Simulation summary

(101) surface of α-cristobalite SiO₂ with 4.9 Q³ silanols per nm², reaction Zn-O-H* + AlMe3 → Zn-O-AlMe2* + CH4 (next cycle's ligand exchange; following O-H* + ZnMe2 → O-ZnMe* + CH4 and then O-ZnMe* + H2O → O-Zn(OH)* + CH4; the grafted Zn is bonded to one O and one OH of the surface), 1.63 nm² supercell by r2SCAN+rVV10 => highest occupied level of the slab (before the step, relative to vacuum) -7.45 eV, lowest unoccupied level of the slab (before the step, relative to vacuum) -1.85 eV, change in the cell's outward dipole (at the transition state, from the surface before the step) 0.15 e Å